Calculated properties

formula & case & theory & remark & log₁₀ of the upper-bound high-pressure-limit rate coefficient in s⁻¹ at 200 °C & log₁₀ of the upper-bound high-pressure-limit rate coefficient in s⁻¹ at 300 °C & log₁₀ of the upper-bound high-pressure-limit rate coefficient in s⁻¹ at 400 °C \\
\hline
the gas-phase reaction [Cu(iPr-amd)]2 → 2 Cu(iPr-amd) & iPr-amd: N,N'-diisopropylacetamidinato & a collision-limit estimate on ωB97M-V//PBE0-D3(BJ) & not checked against measurements; the functionals disagree widely & -21.8 & -14.2 & -8.9 \\
gas-phase reaction [InMe2Cl]2 → 2 InMe2Cl & - & a collision-limit estimate on ωB97M(2)//PBE0-D3(BJ) & not checked against measurements & 3.7 & 6.4 & 8.2 \\